RbCuTe [P-6m2] by r2SCAN+rVV10 -> energy separation between the two highest valence bands 0.00 eV
orthorhombic perovskite lutetium cobaltite by r2SCAN+U -> energy separation between the two highest valence bands 0.00 eV